Computed values

DFT-r2SCAN run on Ba₈In₂Ga in C2/m, No. 12 finished: N_5d(EF) of Ba in states/(eV·Ba atom) = 0.42, N_5s(EF) of In in states/(eV·In atom) = 0.017, N_5p(EF) of In in states/(eV·In atom) = 0.61, N_4s(EF) of Ga in states/(eV·Ga atom) = 0.015, N_4p(EF) of Ga in states/(eV·Ga atom) = 0.56
r²SCAN shifted to the HSE06 gap run on NaCm(CO₃)₂ in Pmc2₁, No. 26 finished: energy at which direct absorption first reaches 1 per micrometre = 6.40 eV, computed offset of the absorption onset above the band gap = 0.13 eV, energy at which direct absorption first reaches 10 per micrometre = 7.10 eV, direct contribution to the absorption coefficient at 589 nm = 0.00 per μm, photovoltaic efficiency limit of a 0.5 μm film from direct optical transitions = 0.0 %
DFT-r2SCAN run on CaMg4Ir in Pmma finished: bulk modulus = 45 GPa
DFT-r2SCAN run on SrLa₂Cu₂O₆ in I4/mmm, No. 139 finished: computed bandgap = 0.6 eV
DFT-r2SCAN run on HfNiGe₂ in P4/nmm, No. 129 finished: bulk modulus = 136 GPa
DFT-r2SCAN run on DyCr₂Ge₂ in I4/mmm, No. 139 (remark: metallic, and in good metals electrons carry most of the heat) finished: Pugh's ratio B/G = 1.63, longitudinal wave speed cL = 4.77 km s⁻¹, S-wave velocity VS = 2.77 km s⁻¹, vm = 3.07 km s⁻¹, TD = 349 K, minimum lattice thermal conductivity κ_min = 0.84 W/m-K
DFT-r2SCAN run on NiGe₂P₃ in Imm2, No. 44 finished: optical dielectric constant (real part, 633 nm) = 13, imaginary permittivity ε″ at 633 nm = 11
r²SCAN+rVV10 shifted to the HSE06 gap run on Cs2YbBr4 in I4/mmm finished: index of refraction at 589 nm for light polarized perpendicular to the c-axis = 1.72, refractive index along the c axis at 589 nm = 1.70
DFT-r2SCAN run on Sc₄PdPt₂ in R3̄m, No. 166 finished: absorption cross section per unit volume of a small sphere in water from 400 to 700 nm = 23 μm²/μm³, absorption cross section per unit volume of a small sphere in water from 700 to 1350 nm = 6.2 μm²/μm³
DFT-r2SCAN run on Er2O2Se in P-3m1 finished: avg. Bader charge (Er) = 2.09 e, avg. Bader charge (O) = -1.42 e, avg. Bader charge (Se) = -1.34 e
DFT-r2SCAN run on Ti4ZnC2As in P-6m2 finished: E_f = -0.8 eV atom⁻¹
DFT-r2SCAN run on YPd₈ in I4/mmm, No. 139 finished: V/N = 16 Å3/atom
r²SCAN+rVV10 run on Bi₅S₇ in C2/m, No. 12 finished: ρλ along the worst axis = 111 ×10⁻¹⁶ Ω m²
r²SCAN+U run on Ra₂CuGe₂O₇ in P4̄2₁m, No. 113 finished: principal component of the electric field gradient at the germanium site = 8.66 ×10²¹ V/m², Ge quadrupolar asymmetry parameter ηQ = 0.54, Ge quadrupolar coupling constant CQ (absolute value) = 41.0 MHz, highest Ge NQR frequency = 6.67 MHz
DFT-r2SCAN run on Ba8SrIn2 in Imm2 finished: N_5d(EF) of Ba in states/(eV·Ba atom) = 0.63, N_4d(EF) of Sr in states/(eV·Sr atom) = 0.55, N_5s(EF) of In in states/(eV·In atom) = 0.018, N_5p(EF) of In in states/(eV·In atom) = 0.58
DFT-r2SCAN run on Sm2As4O9 in P-1 finished: O 2p electron count per atom (filled states) = 4.9, centroid of the occupied O 2p PDOS (E_VBM = 0) = -3.04 eV